First-principles data

baddeleyite (zirconium(IV) oxide), Ta_Zr–Mg_Zr, charge 0, spin 1/2, about C1 symmetry, nucleus: O with 1 Mg at 2.18 Å and 2 Zr at 2.20 to 2.26 Å, with the most spin | HSE (remark: this charge is never the stable one) | smallest-magnitude principal value of the ¹⁷O hyperfine tensor: 83.3 MHz | ¹⁷O A-tensor eigenvalue of intermediate magnitude: 84.0 MHz | ¹⁷O HFC principal value Aii (greatest in magnitude): -299 MHz | core-polarisation term of the isotropic ¹⁷O HFCC: 109 MHz
α-quartz GeO2 in P3121, Al on Ge's site next to a vacancy of O, charge 0, spin 1/2, about C1 symmetry, nucleus: O with 2 Ge at 1.74 Å, 4.43 Å from the atom with the most spin | HSE | smallest-magnitude principal value of the ¹⁷O hyperfine tensor: -6.55 MHz | ¹⁷O A-tensor eigenvalue of intermediate magnitude: -6.63 MHz | ¹⁷O HFC principal value Aii (greatest in magnitude): -9.68 MHz | core-polarisation term of the isotropic ¹⁷O HFCC: 0.64 MHz
sapphire (aluminum(III) oxide), O_i–La_Al, charge +1, spin 1/2, about C1 symmetry, nucleus: O with 4 Al at 1.86 to 2.02 Å, 2.34 Å from the atom with the most spin | HSE | smallest-magnitude principal value of the ¹⁷O hyperfine tensor: -4.99 MHz | ¹⁷O A-tensor eigenvalue of intermediate magnitude: -5.10 MHz | ¹⁷O HFC principal value Aii (greatest in magnitude): -52.6 MHz | core-polarisation term of the isotropic ¹⁷O HFCC: 13.0 MHz
monoclinic HfO2 in P21/c, Lu on Hf's site next to Sn on Hf's site, charge +1, spin 1, about C1 symmetry, nucleus: O with 1 Sn at 2.01 Å, 1 Hf at 2.10 Å, 1 O at 2.26 Å and 1 Lu at 2.38 Å, 2.98 Å from the atom with the most spin | HSE | smallest-magnitude principal value of the ¹⁷O hyperfine tensor: 7.20 MHz | ¹⁷O A-tensor eigenvalue of intermediate magnitude: 9.02 MHz | ¹⁷O HFC principal value Aii (greatest in magnitude): -76.0 MHz | core-polarisation term of the isotropic ¹⁷O HFCC: 24.8 MHz
rock-salt magnesium monoxide, Sc_Mg–Ga_Mg, charge -1, spin 1/2, about C2v symmetry, nucleus: O with 5 Mg at 2.07 to 2.12 Å and 1 Sc at 2.32 Å, 2.32 Å from the atom with the most spin, mean of 2 alike | HSE | smallest-magnitude principal value of the ¹⁷O hyperfine tensor: -0.57 MHz | ¹⁷O A-tensor eigenvalue of intermediate magnitude: 1.68 MHz | ¹⁷O HFC principal value Aii (greatest in magnitude): 2.18 MHz | core-polarisation term of the isotropic ¹⁷O HFCC: 0.16 MHz
alpha-quartz SiO2 in P3221, Hf on Si's site next to interstitial Cu, charge 0, spin 1/2, about C1 symmetry, nucleus: O with 1 Si at 1.59 Å and 1 Hf at 1.93 Å, 4.04 Å from the atom with the most spin | HSE (remark: this charge is never the stable one) | smallest-magnitude principal value of the ¹⁷O hyperfine tensor: -15.9 MHz | ¹⁷O A-tensor eigenvalue of intermediate magnitude: -16.1 MHz | ¹⁷O HFC principal value Aii (greatest in magnitude): -18.7 MHz | core-polarisation term of the isotropic ¹⁷O HFCC: 0.04 MHz